[DFT-PBEsol] Cu2GaAlO4 (P-3m1), (11-20) surface, 4.4 Å film: electron affinity = 3.90 eV
[DFT-PBEsol] (100) ordered Hf0.5Zr0.5O2 surface (P21, monoclinic), 5.0 Å film: theoretical band gap = 3.34 eV
[HSEsol] (100) AgCuO surface (P4322, tetragonal), 13.2 Å film: theoretical smallest direct gap = 0.805 eV
[HSE06@PBE] B2NP, (11-20)-oriented film, about 7 Å thick (on the ordered crystal's own axes), with Sb for the outermost P: theoretical smallest direct gap = 1.644 eV